{"compound": "aminated m-HfO2(001) surface with bridging NH2 and bridging OH coverages of 3.8 and 3.8 nm⁻², respectively", "system": "surface O atom (bonded to H and 2 Hf; accepting an H bond from O, donating an H bond to Cl; 0.3 Å below the adsorbate-free surface's top heavy atom) beside reacted HCl (split into Cl (on Hf) and H (on O)), coverage 0.95 per nm²", "method": "HSE06 ΔSCF on r2SCAN+rVV10 geometries", "remark": "its lab check passed, but had no case like this; the surface is metastable, as it has a lower form; other products may be lower", "core-level O 1s binding energy (from the vacuum level of the adsorbate-free surface, calibrated to one measured line) [eV]": 536.48, "core-level O 1s binding-energy shift (relative to the substrate's own line) [eV]": 1.78}
{"compound": "hydroxylated α-Al2O3(0001), with 5.1 terminal OH and 5.1 bridging OH per nm²", "system": "surface O atom (bonded to 2 H and Al; donating an H bond to O; 0.3 Å below the adsorbate-free surface's top heavy atom) beside intact adsorbed EtOH, coverage 0.73 per nm²", "method": "PBEsol ΔSCF on r2SCAN+rVV10 geometries", "remark": "a bond of the surface opens", "core-level O 1s binding energy (from the vacuum level of the adsorbate-free surface, calibrated to one measured line) [eV]": 539.61, "core-level O 1s binding-energy shift (relative to the substrate's own line) [eV]": 3.10}
{"compound": "α-cristobalite SiO2(101) with 4.9 single silanols per nm²", "system": "surface O atom (bonded to Si, and to Mn of the adsorbate; 0.4 Å below the adsorbate-free surface's top heavy atom) beside the adsorbed product of the step O-Mn(EtCp)* + HCOOH → O-Mn(O2CH)* + EtCpH (earlier: Mn(EtCp)2 binds at O-H and loses EtCp as EtCpH), coverage 0.61 per nm²", "method": "PBEsol ΔSCF on r2SCAN+rVV10 geometries", "remark": "its lab check passed, but had no case like this; the product may have lower forms", "core-level O 1s binding energy (from the vacuum level of the adsorbate-free surface, calibrated to one measured line) [eV]": 536.20, "core-level O 1s binding-energy shift (relative to the substrate's own line) [eV]": -1.74}
{"compound": "hydroxylated wurtzite ZnO(0001) (5.6 bridging OH/nm²)", "system": "surface O atom (bonded to H and Zn, and to Si of the adsorbate; donating an H bond to O; 0.5 Å above the adsorbate-free surface's top heavy atom) beside reacted SiH2I2 (split into SiH2 (on O) and 2 × I (on Zn)), coverage 0.92 per nm²", "method": "r2SCAN ΔSCF on r2SCAN+rVV10 geometries", "remark": "its lab check passed, but had no case like this; the slab has an unscreened polarization field; the slab's own field lowers the top's lines by roughly 0.2 eV against the substrate's; other products may be lower", "core-level O 1s binding energy (from the vacuum level of the adsorbate-free surface, calibrated to one measured line) [eV]": 535.57, "core-level O 1s binding-energy shift (relative to the substrate's own line) [eV]": 2.29, "initial-state part of the O 1s shift (relative to the substrate's own line) [eV]": 0.96}
{"compound": "(-111)-oriented monoclinic ZrO2 after surface hydroxylation (4.5 × 10¹⁴ OH/cm² in bridging sites)", "system": "surface O atom (bonded to 3 Zr, and to Hf of the adsorbate; 1.0 Å below the adsorbate-free surface's top heavy atom) beside intact adsorbed Hf(OMe)4, coverage 0.75 per nm²", "method": "r2SCAN ΔSCF on r2SCAN+rVV10 geometries", "remark": "its lab check passed, but had no case like this; a bond of the surface opens", "core-level O 1s binding energy (from the vacuum level of the adsorbate-free surface, calibrated to one measured line) [eV]": 534.78, "core-level O 1s binding-energy shift (relative to the substrate's own line) [eV]": 0.12, "initial-state part of the O 1s shift (relative to the substrate's own line) [eV]": 0.02, "final-state (screening) part of the O 1s shift (relative to the substrate's own line) [eV]": 0.10}